Computed values

formula  symmetry  functional  density [g/cm³]  energy above competing phases [meV/atom]
Cu$_{3}$SiO$_{4}$  I$\bar{4}$2m, no. 121  r2SCAN+U  5.30  104